monoclinic ZrO2 (P21/c), Al on Zr's site next to Ga on Zr's site, charge -2
functional: r2SCAN
remark: such values missed their lab check, which had only other elements
initial-state Zr 3d core-level shift ΔEB with respect to the perfect crystal for the atom at 3.0 Å from the defect centre: -0.56 eV
initial-state Zr 3d core-level shift ΔEB with respect to the perfect crystal for the atom at 3.9 Å from the defect centre: -0.54 eV
initial-state Zr 3d core-level shift ΔEB with respect to the perfect crystal for the atom at 4.2 Å from the defect centre: -0.37 eV